Calculations on interstitial Au in α-quartz SiO2 [P3221] (charge 0, spin 1/2, about C1 symmetry, nucleus: O with 2 Si at 1.62 to 1.70 Å, 2.58 Å from the atom with the most spin) with PBEsol on HSE06 geometries (remark: this charge is never the stable one) yield a ¹⁷O hyperfine coupling (A_xx + A_yy + A_zz)/3 of -54.1 MHz, an electron–nuclear dipolar coupling constant T for ¹⁷O (A∥ = A_iso + 2T) of -23.8 MHz, a ¹⁷O nuclear quadrupole coupling e²Qq/h of -4.42 MHz and a Voronoi spin population of the atom of 0.149 electrons.

With r2SCAN on HSE06 geometries, we obtain for C on O's site in HfO2 [Pca21] (charge +3, spin 1/2, on the O site with 4 Hf at a mean 2.18 Å, about C1 symmetry, nucleus: O with 1 C at 1.39 Å and 3 Hf at 2.15 to 2.44 Å, 1.39 Å from the atom with the most spin) (remark: the electron may be partly the host's own; in a test radical the isotropic part was over 25% off the all-electron value) a ¹⁷O hyperfine coupling (A_xx + A_yy + A_zz)/3 of -19.3 MHz and an electron–nuclear dipolar coupling constant T for ¹⁷O (A∥ = A_iso + 2T) of -14.9 MHz.